| Formula | Symmetry | Case | Method | r2SCAN+U band gap (own U, no V) [eV] |
|---|---|---|---|---|
| Rb$_{2}$CoPdF$_{6}$ | Fm$\bar{3}$m | element: Pd | r²SCAN+U (U by linear response) | 4.23 |